1. InGaZnO₄ (amorphous, low density, 5.53 g/cm³), Zn atom (bonded to 4 O; 3.24 Å from the defect) at an O vacancy holding one H (charge -1; as H on metal; the missing O was bonded to 3 In and 1 Ga; nearest metals Zn at 1.4 Å, In at 1.8 Å, In at 2.3 Å, Ga at 3.0 Å and Ga at 3.5 Å): LAK on r2SCAN geometries (remark: such values missed their lab check; a learned potential made the glass; metals trap two of the electrons, and in HSE06 such forms are almost never as stable as charge +1; includes a lasting rearrangement of the glass) quadrupole coupling C_Q of ⁶⁷Zn -22.2 MHz